Calculated properties

Calculations on the fourth intermediate in the aqueous oxidation of the Si-Si bond of SiF3-SiF3 (a cluster model of silicon) by H2O2 (3 further explicit waters, etchant at 1 mol/L, multistep oxidation; at this point: adduct) with ωB97M-V/SMD//B3LYP-D4 yield a Wiberg bond index of the Si–Si bond to the leaving group of 0.78, an intrinsic atomic orbital partial charge on the central silicon atom of 1.60 e and an IAO-derived partial atomic charge on the Si being displaced of 1.51 e. With ωB97M-V/SMD//B3LYP-D4, we obtain for the first intermediate in the aqueous cleavage of the Si-Si bond of Si(OH)3-SiH2F (a cluster model of silicon) by OH⁻ (3 further explicit waters, etchant at 1 mol/L, associative path; at this point: adduct) a Wiberg bond index of the Si–Si bond to the leaving group of 0.83, an intrinsic atomic orbital partial charge on the central silicon atom of 1.52 e and an IAO-derived partial atomic charge on the Si being displaced of 0.74 e. With ωB97M-V/SMD//B3LYP-D4, we obtain for the aqueous species Si(OH)₃–SiH₂F (starting structure, before any attack on the bond at the dash) a Wiberg bond index of the Si–Si bond to the leaving group of 0.87, an intrinsic atomic orbital partial charge on the central silicon atom of 1.54 e, an IAO-derived partial atomic charge on the Si being displaced of 0.83 e, an energy of the highest occupied molecular orbital of -10.159 eV and an E_LUMO (possibly a diffuse state) of 0.676 eV. Calculations on the second transition state of Si-Si bond rupture in SiH(SiH₃)₂-SiH₃, modelling silicon, by OH⁻(aq) (6 further explicit waters, etchant at 1 mol/L, associative path; at this point: Si-Si breaks) with ωB97M-V/SMD//B3LYP-D4 yield a Wiberg bond index of the Si–Si bond to the leaving group of 0.29, an intrinsic atomic orbital partial charge on the central silicon atom of 0.56 e and an IAO-derived partial atomic charge on the Si being displaced of -0.16 e. Calculations on the first intermediate in the aqueous cleavage of the Si-Si bond of Si(SiH3)(OH)2-SiH3 (a cluster model of silicon) by HF2⁻ (1 further explicit water, etchant at 1 mol/L, associative path; at this point: adduct) with ωB97M-V/SMD//B3LYP-D4 yield a Wiberg bond index of the Si–Si bond to the leaving group of 0.91, an intrinsic atomic orbital partial charge on the central silicon atom of 1.14 e, an IAO-derived partial atomic charge on the Si being displaced of 0.30 e and a Wiberg bond index of the newly formed Si–F bond of 0.42. With ωB97M-V/SMD//B3LYP-D4, we obtain for the first intermediate in the aqueous cleavage of the Si-Si bond of Si(OH)3-Si(SiH3)(GeH3)2 (a cluster model of SiGe) by HF (3 further explicit waters, etchant at 1 mol/L, associative path; at this point: adduct) a Wiberg bond index of the Si–Si bond to the leaving group of 0.84, an intrinsic atomic orbital partial charge on the central silicon atom of 1.60 e, an IAO-derived partial atomic charge on the Si being displaced of -0.18 e and a Wiberg bond index of the newly formed Si–F bond of 0.46.